At the HSE06-D3//r²SCAN+rVV10 level, H₂ on Cl-terminated Si(111), all top-layer Si dangling bonds capped by Cl (coverage 0.87 per nm², intact) (remark: not checked against measurements) shows a binding energy to the surface (negative if bound) of -0.05 eV.